Li8S3O (Pm-3m) by r²SCAN (remark: doubtful: the cell and its end members may not have kept one structure) → mixing energy relative to Li2O and Li2S in the Fm-3m structure 88.87 meV/atom